- cubic Al<sub>3</sub>Lu in No. 221, Al<sub>i</sub> defect, in an open site, not as a dumbbell, lowest such form found: PBEsol + dilute-defect thermodynamics with r2SCAN vibrations (remark: not checked against measurements) log₁₀ of the thermal-equilibrium defect concentration per lattice site at 400 °C at exact stoichiometry -13.4, base-10 logarithm of the equilibrium number of defects per lattice site at 400 °C in off-stoichiometric material with 0.2 at.% excess aluminum -11.3, base-10 logarithm of the equilibrium number of defects per lattice site at 400 °C in off-stoichiometric material with 0.2 at.% excess lutetium -16.1